First-principles data

beta-Si3N4 (P63/m), Pd on Si's site, charge -1, spin 3/2, about Cs symmetry by r²SCAN on HSE06 geometries (remark: the ground state is unsure) → sum of N atomic spin populations 1.39 electrons, sum of Pd atomic spin populations 1.48 electrons, sum of Si atomic spin populations 0.13 electrons